Formula; Symmetry; Case; Theory; Unit-cell parameter a [angstrom]; Unit-cell edge length b [angstrom]; Unit cell dimension c [angstrom]; avg. dopant–NN distance (4 neighbors) [angstrom]; ΔV_atom/V_atom [%]
Cu2Ga2SeTe3; C2; Hg substituting for Ga, 1 in 8; r²SCAN; 13.27; 5.929; 5.924; 2.754; 1.046